Computed values

PBE+D3(BJ) gives the (110) facet of zinc-blende CdSe (6.5 Å slab) an ionization energy of 5.58 eV. Experimentally, CdSe (phase not stated) has an ionisation energy of 6.62 eV (single crystal, (110) face, 1x1 surface).

DFT (PBE) predicts that the (110) surface of CrAu4 (space group I4/m) (13.8 Å film) has a magnetic moment per atom of 0.81 μB per atom.

r2SCAN meta-GGA predicts that Cs2PbSnI4Br2 (space group Pmmm) (remark: doubtful: it includes the strain energy of another functional's geometry) has a Cs2PbSnBr6–Cs2PbSnI6 mixing energy (P4/mmm endmembers as reference) of 16.80 meV/atom.

DFT (PBE) predicts that the (0001) facet of 4H-Ag (space group P63/mmc) (12.1 Å slab) has a work function of 4.50 eV. Experiment gives Ag (fcc, Fm-3m) a work function of 4.26 eV.

DFT (PBEsol) gives a niobium atom occupying a titanium lattice site in TiS2 (space group I41/amd) (substitution level 1/8) a cell length a of 6.803 angstrom, a lattice parameter c of 9.560 angstrom, an average distance from the dopant site to its 6 nearest neighbors of 2.441 angstrom and a per-atom volume change ΔV/V0 of -0.486 %.

GLLB-SC predicts that the (110) surface of chalcopyrite MgSnAs2 (space group I-42d) (8.7 Å film) has a theoretical smallest valence-to-conduction band gap at the same k-point of 2.012 eV.

DFT (PBEsol) predicts that the (100) facet of Hf4CP4 (space group I4/mmm) (6.8 Å slab) has a work function of 4.22 eV.

DFT (PBE) predicts that Sr2HfZrO6 (space group C2/m) has a mean atomic volume of 14.1 Å³ per atom.